First-principles data

Task: estimate the r2SCAN+rVV10 result for the 90° head-to-tail DW on (011) in o-Hf0.5Zr0.5O2 (Pca2_1) (a twin that exchanges b and c, by the operation (-a,c,b), cations ordered in planes that alternate along a).
Answer: Hf mean bond length (domain interior) 2.144 angstrom, Zr mean bond length (domain interior) 2.159 angstrom, lav(Zr), domain wall 2.184 angstrom, lav(Hf), domain wall 2.144 angstrom, average Hf bond length at the saddle point of domain-wall motion 2.169 angstrom and average Zr bond length at the saddle point of domain-wall motion 2.191 angstrom